Calculated properties

DFT-PBE gives NaCrSe2 (sodium chromium selenide) (R-3m, no. 166) a lowest optical phonon at the zone centre (negative if imaginary) of 117.9 cm⁻¹.
DFT (LDA) predicts that TiS2 (titanium sulfide) (P-3m1, no. 164) (+1.5% biaxial strain in the (0001) plane) has a lowest optical phonon at the zone centre (negative if imaginary) of 166.6 cm⁻¹.
DFT-PBE gives orthorhombic NaOH (-1.5% uniaxial strain along [010]) a lowest optical phonon at the zone centre (negative if imaginary) of -236.4 cm⁻¹.
DFT-PBEsol predicts that zinc blende TaC (+2.25% shear strain between [001] and [110]) has a lowest optical phonon at the zone centre (negative if imaginary) of 635.7 cm⁻¹.
DFT-r2SCAN gives ThPd2H2 (P6/mmm) (on the lattice of ThNi2H2) a lowest optical phonon at the zone centre (negative if imaginary) of -26.10 cm⁻¹.
DFT-PBEsol gives rhombohedral GeSe a lowest optical phonon at the zone centre (negative if imaginary) of 75.01 cm⁻¹.
DFT (LDA) gives ordered Na0.5Li0.5Br (P4/mmm, no. 123) a lowest optical phonon at the zone centre (negative if imaginary) of 57.18 cm⁻¹.
GFN1-xTB (tight binding) predicts that GaB3N2As2 (Pmm2, no. 25) (remark: doubtful: it relaxed to a cell whose proportions differ from the given one's by over 8%) has a lowest optical phonon at the zone centre (negative if imaginary) of -337.0 cm⁻¹.
PBE+D3(BJ) predicts that Be3CS (P3m1, no. 156) (-3.6% biaxial strain in the (0001) plane) has a lowest optical phonon at the zone centre (negative if imaginary) of 140.4 cm⁻¹ and a mean electronic relative permittivity of 9.030.
SevenNet-0 (machine-learned potential) predicts that ordered Cs0.75Rb1.25O (R3m, no. 160) (remark: doubtful: it relaxed to a cell whose proportions differ from the given one's by over 8%) has a lowest optical phonon at the zone centre (negative if imaginary) of 48.08 cm⁻¹.
PET-OMat-S (machine-learned potential) predicts that the Co-Au-Cu compound CoAu2Cu (C2/m, no. 12) has a lowest optical phonon at the zone centre (negative if imaginary) of 82.53 cm⁻¹.
DFT-r2SCAN predicts that ordered Mg0.5Hg0.5S (R3m, no. 160) has a lowest optical phonon at the zone centre (negative if imaginary) of 43.99 cm⁻¹.
PET-OMat-S (machine-learned potential) gives NaTiNBr (R3m) a lowest optical phonon at the zone centre (negative if imaginary) of 82.11 cm⁻¹.
MACE-MPA-0 (machine-learned potential) gives Mn2Ag3Ni3 (P-4m2) a lowest optical phonon at the zone centre (negative if imaginary) of 89.25 cm⁻¹.
PET-OMat-S (machine-learned potential) predicts that Au3Sn2Sb2 (gold tin antimonide) (Cm, no. 8) has a lowest optical phonon at the zone centre (negative if imaginary) of 10.38 cm⁻¹.
PET-MAD-S 1.6 (machine-learned potential) predicts that Sn2GeSiO8 (R3m, no. 160) has a lowest optical phonon at the zone centre (negative if imaginary) of -178.7 cm⁻¹.